DFT results

DFT-HSE06 predicts that In₂Ga₂AsP₃ (C2, #5) has an E_f of -0.41 eV atom⁻¹.
vdW-DF-C09 predicts that GaAlNAs (Pmn2₁, #31) (remark: doubtful: it includes the strain energy of another functional's geometry) has an E_f of -0.44 eV atom⁻¹.